An H atom (neighbours Ga at 1.59 Å (which has 3 O), Zn at 1.84 Å (4 O); nearest O at 2.50 and 2.75 Å) at an O vacancy holding one H (charge 0; as H on metal; the missing O was bonded to 1 In, 1 Ga and 1 Zn; nearest metals Ga at 1.8 Å, Zn at 2.1 Å, In at 2.5 Å, Zn at 2.7 Å and Zn at 3.2 Å) in non-crystalline InGaZnO₄ was studied in LAK on r²SCAN geometries (remark: not checked against measurements; a learned potential made the glass; it may ionize in a larger cell; this form is never the stable one in HSE06), where its A_iso(¹H) equals 13.1 MHz, its principal value of A(¹H) with the smallest magnitude equals 9.8 MHz, its middle eigenvalue of the ¹H hyperfine matrix (ordered by magnitude) equals 10.7 MHz and its largest-magnitude principal value of the ¹H hyperfine tensor equals 18.7 MHz.